Calculated properties

orthorhombic beryllium silicon nitride [#33]
functional: r2SCAN
rms vibrational amplitude of beryllium along a single axis at T = 0 K: 0.057 Å
rms vibrational amplitude of silicon along a single axis at T = 0 K: 0.037 Å
rms vibrational amplitude of nitrogen along a single axis at T = 0 K: 0.046 Å

FeTa3S6 [#182]
functional: r2SCAN
rms vibrational amplitude of iron along a single axis at T = 0 K: 0.046 Å
rms vibrational amplitude of tantalum along a single axis at T = 0 K: 0.028 Å
rms vibrational amplitude of sulfur along a single axis at T = 0 K: 0.044 Å

NaBa2IO6 [Fm-3m]
functional: r2SCAN
rms vibrational amplitude of sodium along a single axis at T = 0 K: 0.057 Å
rms vibrational amplitude of barium along a single axis at T = 0 K: 0.037 Å
rms vibrational amplitude of iodine along a single axis at T = 0 K: 0.029 Å
rms vibrational amplitude of oxygen along a single axis at T = 0 K: 0.062 Å

HfFeSi [#62]
functional: r2SCAN
rms vibrational amplitude of hafnium along a single axis at T = 0 K: 0.028 Å
rms vibrational amplitude of iron along a single axis at T = 0 K: 0.040 Å
rms vibrational amplitude of silicon along a single axis at T = 0 K: 0.044 Å

NaLi2LaP2 [#164]
functional: r2SCAN
rms vibrational amplitude of sodium along a single axis at T = 0 K: 0.068 Å
rms vibrational amplitude of lithium along a single axis at T = 0 K: 0.090 Å
rms vibrational amplitude of lanthanum along a single axis at T = 0 K: 0.036 Å
rms vibrational amplitude of phosphorus along a single axis at T = 0 K: 0.052 Å

Sr3ZnON2 [#123]
functional: r2SCAN
rms vibrational amplitude of strontium along a single axis at T = 0 K: 0.040 Å
rms vibrational amplitude of zinc along a single axis at T = 0 K: 0.044 Å
rms vibrational amplitude of oxygen along a single axis at T = 0 K: 0.066 Å
rms vibrational amplitude of nitrogen along a single axis at T = 0 K: 0.062 Å

Ag2Sc2TiS6 [#162]
functional: r2SCAN
rms vibrational amplitude of silver along a single axis at T = 0 K: 0.058 Å
rms vibrational amplitude of scandium along a single axis at T = 0 K: 0.047 Å
rms vibrational amplitude of titanium along a single axis at T = 0 K: 0.050 Å
rms vibrational amplitude of sulfur along a single axis at T = 0 K: 0.051 Å

PtN2Se2 [C2/m]
functional: r2SCAN+rVV10
rms vibrational amplitude of platinum along a single axis at T = 0 K: 0.028 Å
rms vibrational amplitude of nitrogen along a single axis at T = 0 K: 0.121 Å
rms vibrational amplitude of selenium along a single axis at T = 0 K: 0.038 Å